TaNb$_{2}$Te$_{4}$S$_{2}$ (space group P3m1) by r²SCAN+rVV10 → cell volume per atom 25.3 Å3/atom